Simulation summary

formula	case	theory	remark	ΔEB(Ga 2p3/2) relative to the substrate line [eV]
a-InGaZnO4 functionalized with OH at 6.9 groups/nm²	surface Ga atom (bonded to 4 O, and to N of the adsorbate; 0.6 Å below the adsorbate-free surface's top heavy atom) beside intact adsorbed Ta(NMe2)5, 0.86 nm⁻² coverage	PBEsol ΔSCF on r2SCAN+rVV10 geometries	its lab check passed, but had no case like this; one small patch, and a learned potential made the glass; the surface is metastable, as it has a lower form; at best metastable, as a reacted form is lower	0.12